Computed values

Crystal  System  Functional  Remark  Result
β-Si3N4(0001) surface with initial F and NH coverages of 6.0 and 6.0 nm⁻², respectively, after uptake of 5.3 HF per nm²  reaction HF(g) → HF(surface, split or whole), 1.50 nm² slab cell  RPA@PBEsol//r2SCAN+rVV10  not checked against measurements; a rebuilt layer, which a real surface needn't reach  mean reaction energy (from zero up to this coverage) -0.92 eV
the reaction Ir(hfac)(CO)2(g) + 15/2 H2O2(g) → Ir(s) + 7 CO2(g) + 5 H2O(g) + 6 HF(g)  hfac: hexafluoroacetylacetonate  CCSD(T) with measured sublimation enthalpies  -  reaction enthalpy at 298 K -27.80 eV
reconstructed hydroxylated tetragonal SrTiO3(001) with SrO termination, μ2-OH bridging two Sr plus lattice OH, after substitution of 5.0 OH/nm² by F  reaction OH(surface) + 1/2 F2(g) → F(surface) + 1/2 O2(g) + 1/2 H2(g), 1.21 nm² slab cell  RPBE//r2SCAN+rVV10  not checked against measurements  mean reaction energy (from zero up to this coverage) -1.10 eV
Cp abstraction from adsorbed AlCpCl2, giving adsorbed AlCl2 and adsorbed Cp, on Al/Co-terminated CoAl(110)  -  r2SCAN+rVV10//rev-vdW-DF2  the same calculation in rev-vdW-DF2 missed its lab check; an adsorbate's ring lies on the surface, and has nearly left its metal; the energy of spin polarization is rev-vdW-DF2's; the slab's lower magnetic state isn't used  activation barrier from the adsorbed reactant 0.75 eV